First-principles data

1. gas-phase ligand-exchange reaction TiH2Br2 + AlH3 → TiH3Br + AlH2Br: collision-limit rate theory on PW6B95-D3(BJ)//ωB97X-D3(BJ) (remark: not checked against measurements; no saddle was found, and the real rate may be far lower; the pair may lose H2 instead; one step's saddle wasn't found in DFT; the pair may be trapped as a complex) log10 of an upper bound on the rate constant in cm³ molecule⁻¹ s⁻¹ (100 °C, high-pressure limit) -15.7, log10 of an upper bound on the rate constant in cm³ molecule⁻¹ s⁻¹ (200 °C, high-pressure limit) -14.2, log10 of an upper bound on the rate constant in cm³ molecule⁻¹ s⁻¹ (300 °C, high-pressure limit) -13.2, log10 of an upper bound on the rate constant in cm³ molecule⁻¹ s⁻¹ (400 °C, high-pressure limit) -12.5
2. gas-phase ligand-exchange reaction NiHCl + AlH3 → NiH2 + AlH2Cl: collision-limit rate theory on PBE0-D3(BJ)//ωB97X-D3(BJ) (remark: not checked against measurements; no saddle was found, and the real rate may be far lower; a ground state's spin is unsure; the pair may be trapped as a complex) log10 of an upper bound on the rate constant in cm³ molecule⁻¹ s⁻¹ (100 °C, high-pressure limit) -9.3, log10 of an upper bound on the rate constant in cm³ molecule⁻¹ s⁻¹ (200 °C, high-pressure limit) -9.3, log10 of an upper bound on the rate constant in cm³ molecule⁻¹ s⁻¹ (300 °C, high-pressure limit) -9.3, log10 of an upper bound on the rate constant in cm³ molecule⁻¹ s⁻¹ (400 °C, high-pressure limit) -9.2
3. the gas-phase protolysis In(OH)2Cl + H2O → In(OH)3 + HCl: collision-limit rate theory on PBE0-D3(BJ)//ωB97X-D3(BJ) (remark: the same calculation in ωB97M-V missed its lab check on rates; no saddle was found, and the real rate may be far lower) log10 of an upper bound on the rate constant in cm³ molecule⁻¹ s⁻¹ (100 °C, high-pressure limit) -22.2, log10 of an upper bound on the rate constant in cm³ molecule⁻¹ s⁻¹ (200 °C, high-pressure limit) -19.5, log10 of an upper bound on the rate constant in cm³ molecule⁻¹ s⁻¹ (300 °C, high-pressure limit) -17.7, log10 of an upper bound on the rate constant in cm³ molecule⁻¹ s⁻¹ (400 °C, high-pressure limit) -16.4
4. the gas-phase ligand exchange ZrHCl3 + BH3 → ZrH2Cl2 + BH2Cl: collision-limit rate theory on PW6B95-D3(BJ)//ωB97X-D3(BJ) (remark: not checked against measurements; no saddle was found, and the real rate may be far lower; the pair may be trapped as a complex) log10 of an upper bound on the rate constant in cm³ molecule⁻¹ s⁻¹ (100 °C, high-pressure limit) -24.1, log10 of an upper bound on the rate constant in cm³ molecule⁻¹ s⁻¹ (200 °C, high-pressure limit) -20.7, log10 of an upper bound on the rate constant in cm³ molecule⁻¹ s⁻¹ (300 °C, high-pressure limit) -18.5, log10 of an upper bound on the rate constant in cm³ molecule⁻¹ s⁻¹ (400 °C, high-pressure limit) -16.9
5. the gas-phase ligand exchange YCl3 + AlI3 → YCl2I + AlClI2: collision-limit rate theory on r2SCAN-D4//ωB97X-D3(BJ) (remark: not checked against measurements; no saddle was found, and the real rate may be far lower; the pair may be trapped as a complex) log10 of an upper bound on the rate constant in cm³ molecule⁻¹ s⁻¹ (100 °C, high-pressure limit) -9.7, log10 of an upper bound on the rate constant in cm³ molecule⁻¹ s⁻¹ (200 °C, high-pressure limit) -9.7, log10 of an upper bound on the rate constant in cm³ molecule⁻¹ s⁻¹ (300 °C, high-pressure limit) -9.7, log10 of an upper bound on the rate constant in cm³ molecule⁻¹ s⁻¹ (400 °C, high-pressure limit) -9.6
6. gas-phase protolysis Cu(acac)2 + H2O2 → Cu(acac)(OOH) + Hacac, Hacac: acetylacetone (enol), acac: acetylacetonate: collision-limit rate theory on PW6B95-D3(BJ)//ωB97X-D3(BJ) (remark: the same calculation in ωB97M-V missed its lab check on rates; no saddle was found, and the real rate may be far lower) log10 of an upper bound on the rate constant in cm³ molecule⁻¹ s⁻¹ (100 °C, high-pressure limit) -18.2, log10 of an upper bound on the rate constant in cm³ molecule⁻¹ s⁻¹ (200 °C, high-pressure limit) -15.9, log10 of an upper bound on the rate constant in cm³ molecule⁻¹ s⁻¹ (300 °C, high-pressure limit) -14.4, log10 of an upper bound on the rate constant in cm³ molecule⁻¹ s⁻¹ (400 °C, high-pressure limit) -13.3
7. gas-phase reaction Mo(MeCp)(CO)(NO) + SiH(OSiH3)3 → MoH(Si(OSiH3)3)(MeCp)(CO)(NO), second reactant: a molecular model of a hydride; surface modeled: silica: collision theory for hard spheres 5 Å across (remark: not checked against measurements; no saddle was found, and the real rate may be far lower; a second search found a slower path, over a saddle) log10 of an upper bound on the rate constant in cm³ molecule⁻¹ s⁻¹ (100 °C, high-pressure limit) -9.7, log10 of an upper bound on the rate constant in cm³ molecule⁻¹ s⁻¹ (200 °C, high-pressure limit) -9.6, log10 of an upper bound on the rate constant in cm³ molecule⁻¹ s⁻¹ (300 °C, high-pressure limit) -9.6, log10 of an upper bound on the rate constant in cm³ molecule⁻¹ s⁻¹ (400 °C, high-pressure limit) -9.5
8. the gas-phase insertion ScBr3 + SiHCl → Sc(SiHBrCl)Br2: collision theory for hard spheres 5 Å across (remark: not checked against measurements; no saddle was found, and the real rate may be far lower; may be far slower at low pressure) log10 of an upper bound on the rate constant in cm³ molecule⁻¹ s⁻¹ (100 °C, high-pressure limit) -9.5, log10 of an upper bound on the rate constant in cm³ molecule⁻¹ s⁻¹ (200 °C, high-pressure limit) -9.5, log10 of an upper bound on the rate constant in cm³ molecule⁻¹ s⁻¹ (300 °C, high-pressure limit) -9.4, log10 of an upper bound on the rate constant in cm³ molecule⁻¹ s⁻¹ (400 °C, high-pressure limit) -9.4
9. Ti(NH2)F3 + NH3 → Ti(NH2)2F2 + HF (gas-phase protonolysis): collision-limit rate theory on r2SCAN-D4//ωB97X-D3(BJ) (remark: the same calculation in ωB97M-V missed its lab check on rates; no saddle was found, and the real rate may be far lower) log10 of an upper bound on the rate constant in cm³ molecule⁻¹ s⁻¹ (100 °C, high-pressure limit) -24.4, log10 of an upper bound on the rate constant in cm³ molecule⁻¹ s⁻¹ (200 °C, high-pressure limit) -21.1, log10 of an upper bound on the rate constant in cm³ molecule⁻¹ s⁻¹ (300 °C, high-pressure limit) -19.0, log10 of an upper bound on the rate constant in cm³ molecule⁻¹ s⁻¹ (400 °C, high-pressure limit) -17.5
10. gas-phase insertion reaction of SiHCl with InCl3 giving In(SiHCl2)Cl2: collision theory for hard spheres 5 Å across (remark: not checked against measurements; no saddle was found, and the real rate may be far lower; may be far slower at low pressure) log10 of an upper bound on the rate constant in cm³ molecule⁻¹ s⁻¹ (100 °C, high-pressure limit) -9.5, log10 of an upper bound on the rate constant in cm³ molecule⁻¹ s⁻¹ (200 °C, high-pressure limit) -9.5, log10 of an upper bound on the rate constant in cm³ molecule⁻¹ s⁻¹ (300 °C, high-pressure limit) -9.4, log10 of an upper bound on the rate constant in cm³ molecule⁻¹ s⁻¹ (400 °C, high-pressure limit) -9.4
11. gas-phase ligand-exchange reaction Zr(CH3)2Cl2 + Al(CH3)3 → Zr(CH3)3Cl + Al(CH3)2Cl: collision-limit rate theory on r2SCAN-D4//ωB97X-D3(BJ) (remark: not checked against measurements; no saddle was found, and the real rate may be far lower) log10 of an upper bound on the rate constant in cm³ molecule⁻¹ s⁻¹ (100 °C, high-pressure limit) -14.0, log10 of an upper bound on the rate constant in cm³ molecule⁻¹ s⁻¹ (200 °C, high-pressure limit) -12.8, log10 of an upper bound on the rate constant in cm³ molecule⁻¹ s⁻¹ (300 °C, high-pressure limit) -12.1, log10 of an upper bound on the rate constant in cm³ molecule⁻¹ s⁻¹ (400 °C, high-pressure limit) -11.5
12. gas-phase abstraction Si(CH3)3(N(CH3)2) + Br → Si(CH2)(CH3)2(N(CH3)2) + HBr: collision-limit rate theory on ωB97M-V//ωB97X-D3(BJ) (remark: no saddle was found, and the real rate may be far lower) log10 of an upper bound on the rate constant in cm³ molecule⁻¹ s⁻¹ (100 °C, high-pressure limit) -17.0, log10 of an upper bound on the rate constant in cm³ molecule⁻¹ s⁻¹ (200 °C, high-pressure limit) -15.1, log10 of an upper bound on the rate constant in cm³ molecule⁻¹ s⁻¹ (300 °C, high-pressure limit) -13.7, log10 of an upper bound on the rate constant in cm³ molecule⁻¹ s⁻¹ (400 °C, high-pressure limit) -12.8
13. gas-phase abstraction Sc(Me-amd)3 + OH → Sc(CH3NC(CH3)NCH2)(Me-amd)2 + H2O, Me-amd: N,N'-dimethylacetamidinate: collision theory for hard spheres 5 Å across (remark: not checked against measurements; no saddle was found, and the real rate may be far lower) log10 of an upper bound on the rate constant in cm³ molecule⁻¹ s⁻¹ (100 °C, high-pressure limit) -9.3, log10 of an upper bound on the rate constant in cm³ molecule⁻¹ s⁻¹ (200 °C, high-pressure limit) -9.2, log10 of an upper bound on the rate constant in cm³ molecule⁻¹ s⁻¹ (300 °C, high-pressure limit) -9.2, log10 of an upper bound on the rate constant in cm³ molecule⁻¹ s⁻¹ (400 °C, high-pressure limit) -9.1
14. gas-phase protolysis Co(acac)2 + (CH3)3CNH2 → Co((CH3)3CNH)(acac) + Hacac, Hacac: acetylacetone (enol), acac: acetylacetonate: collision-limit rate theory on r2SCAN-D4//ωB97X-D3(BJ) (remark: the same calculation in ωB97M-V missed its lab check on rates; no saddle was found, and the real rate may be far lower) log10 of an upper bound on the rate constant in cm³ molecule⁻¹ s⁻¹ (100 °C, high-pressure limit) -27.3, log10 of an upper bound on the rate constant in cm³ molecule⁻¹ s⁻¹ (200 °C, high-pressure limit) -23.3, log10 of an upper bound on the rate constant in cm³ molecule⁻¹ s⁻¹ (300 °C, high-pressure limit) -20.6, log10 of an upper bound on the rate constant in cm³ molecule⁻¹ s⁻¹ (400 °C, high-pressure limit) -18.8
15. gas-phase insertion reaction of SiCl2 with Ta(CH3)3Cl2 giving Ta(SiCl3)(CH3)3Cl: collision-limit rate theory on PBE0-D3(BJ)//ωB97X-D3(BJ) (remark: the same calculation in ωB97M-V missed its lab check on rates; no saddle was found, and the real rate may be far lower; may be far slower at low pressure) log10 of an upper bound on the rate constant in cm³ molecule⁻¹ s⁻¹ (100 °C, high-pressure limit) -9.6, log10 of an upper bound on the rate constant in cm³ molecule⁻¹ s⁻¹ (200 °C, high-pressure limit) -9.5, log10 of an upper bound on the rate constant in cm³ molecule⁻¹ s⁻¹ (300 °C, high-pressure limit) -9.5, log10 of an upper bound on the rate constant in cm³ molecule⁻¹ s⁻¹ (400 °C, high-pressure limit) -9.5
16. TaF5 + CH3SH → Ta(CH3S)F4 + HF (gas-phase protonolysis): collision-limit rate theory on ωB97M-V//ωB97X-D3(BJ) (remark: this method missed its lab check on rates; no saddle was found, and the real rate may be far lower) log10 of an upper bound on the rate constant in cm³ molecule⁻¹ s⁻¹ (100 °C, high-pressure limit) -19.3, log10 of an upper bound on the rate constant in cm³ molecule⁻¹ s⁻¹ (200 °C, high-pressure limit) -17.3, log10 of an upper bound on the rate constant in cm³ molecule⁻¹ s⁻¹ (300 °C, high-pressure limit) -16.0, log10 of an upper bound on the rate constant in cm³ molecule⁻¹ s⁻¹ (400 °C, high-pressure limit) -15.0
17. homogeneous gas reaction Al(CH3)2Cl + GeH3 → Al(CH3)2 + GeH3Cl (abstraction route): collision-limit rate theory on ωB97M-V//ωB97X-D3(BJ) (remark: no saddle was found, and the real rate may be far lower) log10 of an upper bound on the rate constant in cm³ molecule⁻¹ s⁻¹ (100 °C, high-pressure limit) -25.8, log10 of an upper bound on the rate constant in cm³ molecule⁻¹ s⁻¹ (200 °C, high-pressure limit) -22.4, log10 of an upper bound on the rate constant in cm³ molecule⁻¹ s⁻¹ (300 °C, high-pressure limit) -20.1, log10 of an upper bound on the rate constant in cm³ molecule⁻¹ s⁻¹ (400 °C, high-pressure limit) -18.5
18. gas-phase ligand-exchange reaction RuHCl(CO)3 + BH3 → RuH2(CO)3 + BH2Cl: collision-limit rate theory on CCSD(T)//ωB97X-D3(BJ) (remark: not checked against measurements; no saddle was found, and the real rate may be far lower; the pair may be trapped as a complex) log10 of an upper bound on the rate constant in cm³ molecule⁻¹ s⁻¹ (100 °C, high-pressure limit) -9.3, log10 of an upper bound on the rate constant in cm³ molecule⁻¹ s⁻¹ (200 °C, high-pressure limit) -9.2, log10 of an upper bound on the rate constant in cm³ molecule⁻¹ s⁻¹ (300 °C, high-pressure limit) -9.2, log10 of an upper bound on the rate constant in cm³ molecule⁻¹ s⁻¹ (400 °C, high-pressure limit) -9.1
19. gas-phase ligand-exchange reaction TiH3F + BH3 → TiH4 + BH2F: collision-limit rate theory on r2SCAN-D4//ωB97X-D3(BJ) (remark: not checked against measurements; no saddle was found, and the real rate may be far lower; the pair may be trapped as a complex) log10 of an upper bound on the rate constant in cm³ molecule⁻¹ s⁻¹ (100 °C, high-pressure limit) -23.9, log10 of an upper bound on the rate constant in cm³ molecule⁻¹ s⁻¹ (200 °C, high-pressure limit) -20.8, log10 of an upper bound on the rate constant in cm³ molecule⁻¹ s⁻¹ (300 °C, high-pressure limit) -18.7, log10 of an upper bound on the rate constant in cm³ molecule⁻¹ s⁻¹ (400 °C, high-pressure limit) -17.3
20. the gas-phase ligand exchange ScBr3 + Ga(CH3)3 → Sc(CH3)Br2 + Ga(CH3)2Br: collision-limit rate theory on r2SCAN-D4//ωB97X-D3(BJ) (remark: not checked against measurements; no saddle was found, and the real rate may be far lower) log10 of an upper bound on the rate constant in cm³ molecule⁻¹ s⁻¹ (100 °C, high-pressure limit) -16.5, log10 of an upper bound on the rate constant in cm³ molecule⁻¹ s⁻¹ (200 °C, high-pressure limit) -14.7, log10 of an upper bound on the rate constant in cm³ molecule⁻¹ s⁻¹ (300 °C, high-pressure limit) -13.5, log10 of an upper bound on the rate constant in cm³ molecule⁻¹ s⁻¹ (400 °C, high-pressure limit) -12.6
21. GaF3 + H2O2 → Ga(OOH)F2 + HF (gas-phase protonolysis): collision-limit rate theory on ωB97M-V//ωB97X-D3(BJ) (remark: this method missed its lab check on rates; no saddle was found, and the real rate may be far lower) log10 of an upper bound on the rate constant in cm³ molecule⁻¹ s⁻¹ (100 °C, high-pressure limit) -13.2, log10 of an upper bound on the rate constant in cm³ molecule⁻¹ s⁻¹ (200 °C, high-pressure limit) -12.4, log10 of an upper bound on the rate constant in cm³ molecule⁻¹ s⁻¹ (300 °C, high-pressure limit) -11.8, log10 of an upper bound on the rate constant in cm³ molecule⁻¹ s⁻¹ (400 °C, high-pressure limit) -11.4
22. gas-phase ligand-exchange reaction HfF4 + In(CH3)3 → Hf(CH3)F3 + In(CH3)2F: collision-limit rate theory on PBE0-D3(BJ)//ωB97X-D3(BJ) (remark: not checked against measurements; no saddle was found, and the real rate may be far lower) log10 of an upper bound on the rate constant in cm³ molecule⁻¹ s⁻¹ (100 °C, high-pressure limit) -21.9, log10 of an upper bound on the rate constant in cm³ molecule⁻¹ s⁻¹ (200 °C, high-pressure limit) -19.1, log10 of an upper bound on the rate constant in cm³ molecule⁻¹ s⁻¹ (300 °C, high-pressure limit) -17.3, log10 of an upper bound on the rate constant in cm³ molecule⁻¹ s⁻¹ (400 °C, high-pressure limit) -16.0
23. the gas-phase abstraction Ru(CH2CHCHCH2)(PhEt) + Br → Ru(cyclo[C(CH2CH2)CHCHCHCHCH])(CH2CHCHCH2) + HBr, PhEt: ethylbenzene: collision-limit rate theory on PW6B95-D3(BJ)//ωB97X-D3(BJ) (remark: not checked against measurements; no saddle was found, and the real rate may be far lower; the pair may be trapped as a complex) log10 of an upper bound on the rate constant in cm³ molecule⁻¹ s⁻¹ (100 °C, high-pressure limit) -16.0, log10 of an upper bound on the rate constant in cm³ molecule⁻¹ s⁻¹ (200 °C, high-pressure limit) -14.2, log10 of an upper bound on the rate constant in cm³ molecule⁻¹ s⁻¹ (300 °C, high-pressure limit) -13.0, log10 of an upper bound on the rate constant in cm³ molecule⁻¹ s⁻¹ (400 °C, high-pressure limit) -12.1
24. gas-phase oxidative addition of PH3 to Ru(CO)4 to form RuH(PH2)(CO)4: collision theory for hard spheres 5 Å across (remark: not checked against measurements; no saddle was found, and the real rate may be far lower; may be far slower at low pressure) log10 of an upper bound on the rate constant in cm³ molecule⁻¹ s⁻¹ (100 °C, high-pressure limit) -9.4, log10 of an upper bound on the rate constant in cm³ molecule⁻¹ s⁻¹ (200 °C, high-pressure limit) -9.3, log10 of an upper bound on the rate constant in cm³ molecule⁻¹ s⁻¹ (300 °C, high-pressure limit) -9.3, log10 of an upper bound on the rate constant in cm³ molecule⁻¹ s⁻¹ (400 °C, high-pressure limit) -9.3
25. gas-phase ligand-exchange reaction WOF4 + AlI3 → WOF3I + AlFI2: collision-limit rate theory on ωB97M-V//ωB97X-D3(BJ) (remark: not checked against measurements; no saddle was found, and the real rate may be far lower) log10 of an upper bound on the rate constant in cm³ molecule⁻¹ s⁻¹ (100 °C, high-pressure limit) -10.0, log10 of an upper bound on the rate constant in cm³ molecule⁻¹ s⁻¹ (200 °C, high-pressure limit) -9.8, log10 of an upper bound on the rate constant in cm³ molecule⁻¹ s⁻¹ (300 °C, high-pressure limit) -9.8, log10 of an upper bound on the rate constant in cm³ molecule⁻¹ s⁻¹ (400 °C, high-pressure limit) -9.7
26. gas-phase ligand exchange MnCp2 + Al(CH3)3 → Mn(CH3)Cp + Al(CH3)2Cp: collision-limit rate theory on r2SCAN-D4//ωB97X-D3(BJ) (remark: not checked against measurements; no saddle was found, and the real rate may be far lower; a ground state's spin is unsure) log10 of an upper bound on the rate constant in cm³ molecule⁻¹ s⁻¹ (100 °C, high-pressure limit) -16.2, log10 of an upper bound on the rate constant in cm³ molecule⁻¹ s⁻¹ (200 °C, high-pressure limit) -14.7, log10 of an upper bound on the rate constant in cm³ molecule⁻¹ s⁻¹ (300 °C, high-pressure limit) -13.7, log10 of an upper bound on the rate constant in cm³ molecule⁻¹ s⁻¹ (400 °C, high-pressure limit) -12.9
27. gas-phase oxidative addition RhCp(CO) + PH3 → RhH(PH2)Cp(CO): collision theory for hard spheres 5 Å across (remark: not checked against measurements; no saddle was found, and the real rate may be far lower; may be far slower at low pressure) log10 of an upper bound on the rate constant in cm³ molecule⁻¹ s⁻¹ (100 °C, high-pressure limit) -9.4, log10 of an upper bound on the rate constant in cm³ molecule⁻¹ s⁻¹ (200 °C, high-pressure limit) -9.3, log10 of an upper bound on the rate constant in cm³ molecule⁻¹ s⁻¹ (300 °C, high-pressure limit) -9.3, log10 of an upper bound on the rate constant in cm³ molecule⁻¹ s⁻¹ (400 °C, high-pressure limit) -9.3
28. In(NH2)2Cl + NH3 → In(NH2)3 + HCl (gas-phase protonolysis): collision-limit rate theory on ωB97M-V//ωB97X-D3(BJ) (remark: this method missed its lab check on rates; no saddle was found, and the real rate may be far lower) log10 of an upper bound on the rate constant in cm³ molecule⁻¹ s⁻¹ (100 °C, high-pressure limit) -25.5, log10 of an upper bound on the rate constant in cm³ molecule⁻¹ s⁻¹ (200 °C, high-pressure limit) -22.1, log10 of an upper bound on the rate constant in cm³ molecule⁻¹ s⁻¹ (300 °C, high-pressure limit) -19.8, log10 of an upper bound on the rate constant in cm³ molecule⁻¹ s⁻¹ (400 °C, high-pressure limit) -18.2
29. HfH2Cl2 + H2 → HfH3Cl + HCl (gas-phase protonolysis): collision-limit rate theory on CCSD(T)//ωB97X-D3(BJ) (remark: the same calculation in ωB97M-V missed its lab check on rates; no saddle was found, and the real rate may be far lower) log10 of an upper bound on the rate constant in cm³ molecule⁻¹ s⁻¹ (100 °C, high-pressure limit) -37.8, log10 of an upper bound on the rate constant in cm³ molecule⁻¹ s⁻¹ (200 °C, high-pressure limit) -31.5, log10 of an upper bound on the rate constant in cm³ molecule⁻¹ s⁻¹ (300 °C, high-pressure limit) -27.4, log10 of an upper bound on the rate constant in cm³ molecule⁻¹ s⁻¹ (400 °C, high-pressure limit) -24.6
30. gas-phase reaction Al(CH3CH(CH3)O)(CH3)2 + Si(NH2)(OSiH3)3 → Al(NHSi(OSiH3)3)(CH3)2 + CH3CH(CH3)OH, second reactant: a molecular model of an amino group on oxide; surface modeled: silicon oxynitride: collision-limit rate theory on PBE0-D3(BJ)//ωB97X-D3(BJ) (remark: not checked against measurements; no saddle was found, and the real rate may be far lower; the pair has a much lower bound form, so the molecule may stay on the site instead; the new group bends back onto the metal, which a surface may not allow; the path was sought to a higher form of the product, so it may be slower) log10 of an upper bound on the rate constant in cm³ molecule⁻¹ s⁻¹ (100 °C, high-pressure limit) -13.0, log10 of an upper bound on the rate constant in cm³ molecule⁻¹ s⁻¹ (200 °C, high-pressure limit) -12.6, log10 of an upper bound on the rate constant in cm³ molecule⁻¹ s⁻¹ (300 °C, high-pressure limit) -12.3, log10 of an upper bound on the rate constant in cm³ molecule⁻¹ s⁻¹ (400 °C, high-pressure limit) -12.0
31. gas-phase ligand-exchange reaction Ti(CH3)Cl3 + AlI3 → Ti(CH3)Cl2I + AlClI2: collision-limit rate theory on PW6B95-D3(BJ)//ωB97X-D3(BJ) (remark: not checked against measurements; no saddle was found, and the real rate may be far lower) log10 of an upper bound on the rate constant in cm³ molecule⁻¹ s⁻¹ (100 °C, high-pressure limit) -9.8, log10 of an upper bound on the rate constant in cm³ molecule⁻¹ s⁻¹ (200 °C, high-pressure limit) -9.7, log10 of an upper bound on the rate constant in cm³ molecule⁻¹ s⁻¹ (300 °C, high-pressure limit) -9.7, log10 of an upper bound on the rate constant in cm³ molecule⁻¹ s⁻¹ (400 °C, high-pressure limit) -9.6
32. the gas-phase protolysis Al(NH2)Cl2 + NH3 → Al(NH2)2Cl + HCl: collision-limit rate theory on PW6B95-D3(BJ)//ωB97X-D3(BJ) (remark: the same calculation in ωB97M-V missed its lab check on rates; no saddle was found, and the real rate may be far lower; the pair may be trapped as a complex) log10 of an upper bound on the rate constant in cm³ molecule⁻¹ s⁻¹ (100 °C, high-pressure limit) -18.9, log10 of an upper bound on the rate constant in cm³ molecule⁻¹ s⁻¹ (200 °C, high-pressure limit) -16.8, log10 of an upper bound on the rate constant in cm³ molecule⁻¹ s⁻¹ (300 °C, high-pressure limit) -15.4, log10 of an upper bound on the rate constant in cm³ molecule⁻¹ s⁻¹ (400 °C, high-pressure limit) -14.4